HSE06 run on m-HfO₂, C_O-Nb_Hf, charge +2, spin 1/2, on the O site with 3 Hf at a mean 2.08 Å, about C1 symmetry, nucleus: O with 3 Hf at 2.05 to 2.11 Å, 2.8 Å from the atom with the most spin finished: isotropic ¹⁷O HFCC = -7.52 MHz, A_dip(¹⁷O) (A∥ = A_iso + 2A_dip) = -2.91 MHz, ¹⁷O quadrupolar coupling constant C_Q = -0.81 MHz, asymmetry parameter of the electric-field-gradient (EFG) tensor = 0.54, spin density integrated over the atom's Voronoi cell = 0.018 electrons, spin-up minus spin-down s occupation in the atom's PAW sphere = 0.001 electrons
rev-vdW-DF2 run on low-cristobalite SiO₂(101) (single-silanol coverage: 4.9 nm⁻²), band of the Hf-Cl stretch of Cl bonded to Hf (one mode per cell) at the reacting site after the step B-O-H* + HfCl4 → B-O-HfCl3* + HCl (earlier: BCl3 binds at O-H and loses Cl as HCl, then H2O replaces the grafted group's Cl with OH, releasing HCl (twice)), 1.6 nm² cell (remark: the product may have lower forms) finished: mean bond distance of the stretching bonds = 2.408 Å
PBEsol run on o-HfO₂ (Pca2_1) anion-codoped with N (3.12% of the anion sites) and H (3.12% of the anion sites), stress-free, Hf32O60N2H2 cell, single domain, axis 1 the long one and 3 along the polarization as counted from fluorite (remark: not checked against measurements) finished: elastic tensor component C44 = 85 GPa, elastic tensor component C55 = 89 GPa, elastic tensor component C66 = 127 GPa
HSE06 run on 4H-SiC (space group P63mc), vanadium (V, which isn't a vacancy) on Si's site next to a vacancy of C, 4H polytype, charge +1, spin 1, on the hexagonal site of C and the hexagonal site of Si, about C3v symmetry, nucleus: C with 3 Si at 1.86 to 1.89 Å and 1 V at 2.01 Å, 2.01 Å from the atom with the most spin, mean of 3 alike finished: smallest-magnitude principal component of the carbon-13 HFC tensor = -14.5 MHz, principal ¹³C hyperfine coupling constant of intermediate magnitude = -15.1 MHz, ¹³C hyperfine tensor eigenvalue with the largest absolute value = -15.8 MHz, core spin-polarisation contribution to the ¹³C Fermi contact term = 2.88 MHz
HSE06 run on SiO₂ on (001)-oriented Si₀.₇₅Ge₀.₂₅ strained to match the silicon lattice, Si atom (bonded to 3 Si at 2.34 to 2.44 Å; 2.1 Å from the defect's centre; 4.9 Å into the Si0.75Ge0.25 from the interface) at a Ge vacancy (charge -2; 6.3 Å into the Si0.75Ge0.25 from the interface) in a stack (remark: one small model of the interface; the alloy is an ordered stand-in) finished: q_Si (IAO, ground state) = -0.14 e
r2SCAN+rVV10 run on Si(100)-(2×1):H with one H per dimer atom, etch step (*Si)2(*SiH)SiH + F2(g) → (*Si)2SiHF + *SiHF (F2 breaking the Si-Si dimer bond; biaxially strained by +2%), 1.23 nm² cell finished: shorter formed Si–F bond length, final state = 1.60 Å, length of the new Si-F bond in the product, longer of two = 1.60 Å
r2SCAN+rVV10 run on a-InGaZnO₄ with 6.9 surface OH sites per nm², loss peak (mostly the O-H stretch of hydrogen-bonded OH bonded to Ga and In; the lower in wavenumber of 2 such) in the infrared difference spectrum (after less before, reacting groups only, field normal to the surface, 20 cm-1 line width) of the step O-SiH2(NEt2)* + H2O → O-SiH2(OH)* + HNEt2 (earlier: SiH2(NEt2)2 binds at O-H and loses NEt2 as HNEt2), 1.2 nm² cell (remark: such values missed their lab check in r2SCAN+rVV10; one small patch, and a learned potential made the glass; the product may have lower forms) finished: ν̃_harm = 3249 cm^-1
r2SCAN+rVV10 run on Si₃N₄(0001) (β phase) covered by NH₂ at 6.0 per nm² and NH at 6.0 per nm², etch step (*N)2TiF2 + HF(g) + H2O(g) → (*N)TiF3 + *NH + H2O(g) (HF breaking the Ti-N back bond, with H2O as the proton's relay; once the site has reacted with 1 HF; Ti in place of the reacting Si atom; the site also has a dative bond to *NH2), 1.50 nm² cell finished: ΔE_ZPE for the barrier measured from the adsorbed state = -0.06 eV, difference in zero-point vibrational energy between the transition state and the separated reactants = 0.08 eV, zero-point energy correction to the reaction energy, from separated reactants to separated products = 0.13 eV
HSE06 run on GaAlSb2 (space group P-4m2), interstitial Pd, an ordered alloy (remark: a lower state may be missing; this method missed its lab check) finished: only thermodynamically stable charge state = 0.00 e
DD-PBE0 on HSE06 geometries run on ordered Hf₀.₅Zr₀.₅O₂ (space group #7), Mg_Hf-Sr_Hf, polar orthorhombic phase, Hf and Zr in alternate (001) planes, charge -1, spin 1/2, about C1 symmetry, nucleus: O with 1 O at 1.33 Å, 1 Mg at 2.13 Å and 1 Zr at 2.27 Å, with the most spin (remark: this charge is never the stable one) finished: isotropic ¹⁷O HFCC = -35.3 MHz, A_dip(¹⁷O) (A∥ = A_iso + 2A_dip) = -78.4 MHz, ¹⁷O quadrupolar coupling constant C_Q = -14.8 MHz, spin density integrated over the atom's Voronoi cell = 0.440 electrons
DD-PBE0 on HSE06 geometries run on tetragonal SrTiO₃, Na_Sr-Sc_Ti, charge -1, spin 1/2, about C1 symmetry, nucleus: Sr with 12 O at 2.63 to 2.88 Å, 2.87 Å from the atom with the most spin (remark: this charge is never the stable one; some of the distortion may be the host's own) finished: ⁸⁷Sr quadrupole coupling e²Qq/h = 6.54 MHz, spin density integrated over the atom's Voronoi cell = -0.002 electrons
PBE0-D3(BJ) on r2SCAN+rVV10 geometries run on hydrogenated a-Si containing 10 atomic percent hydrogen (represented by H₁₂Si₁₀₈), reaction Si-H + NH3 → Si-NH2 + H2 of one molecule with one Si-H bond, mean over 3 typical bonds (remark: barely checked against measurements; a learned potential made the glass; probably about 0.2 eV too low, to judge by coupled cluster on molecules; counts from a state in which the molecule or bond has already parted; at some sites the molecule is no longer intact at the start; at some sites it includes the molecule's move from another atom, where it may react more easily) finished: activation barrier ΔE‡ referenced to the molecule's most stable precursor state at the bond = 0.85 eV
PBEsol run on Mo(110) (clean), band of the antisymmetric deformation of CH3 bonded to three Mo (the higher in wavenumber of 2 such; one mode per cell) at the reacting site after the step GaMe3 → GaMe2* + Me*, 1.1 nm² cell (remark: such values missed their lab check in r2SCAN+rVV10; the product may have lower forms) finished: ν̃_harm = 1228 cm^-1
r2SCAN on HSE06 geometries run on AlN, Ca_Al-V_N, charge +1, spin 1/2, about Cs symmetry, nucleus: N with 4 Al at 1.85 to 1.93 Å, 1.85 Å from the atom with the most spin, mean of 2 alike finished: C_Q(¹⁴N) = 0.59 MHz, spin density integrated over the atom's Voronoi cell = 0.021 electrons
rev-vdW-DF2 run on Langmuir–Hinshelwood step cyclo[CCH₂CH₂CCHCH₂CHCH](a) + O(a) → cyclo[CCCH₂CH₂CCHCH₂CH](a) + OH(a) over Ir(100) finished: breaking C-H bond distance at the TS = 1.33 Å, H-O separation at the saddle point for the nascent bond = 1.24 Å, magnitude of the TS imaginary frequency with the slab atoms held fixed = 1160 cm^-1, net Bader charge of the adsorbate at the transition state = -0.76 e, ZPE correction to E_a,fwd = -0.08 eV
LAK on r2SCAN geometries run on a-Ga₂O₃, Ga atom (with a share of the trapped electrons; neighbours O at 1.90, 1.94 and 2.01 Å; H at 2.07 Å; nearest metal Ga at 2.49 Å; 1.44 Å from the defect) at an O vacancy holding one H (charge -1; as H on metal; the missing O was bonded to 3 Ga; nearest metals Ga at 1.4 Å, Ga at 1.7 Å, Ga at 2.1 Å, Ga at 3.1 Å and Ga at 3.5 Å) (remark: such values missed their lab check; a learned potential made the glass; metals trap two of the electrons) finished: C_Q(⁷¹Ga) = -28.3 MHz, EFG tensor asymmetry = 0.43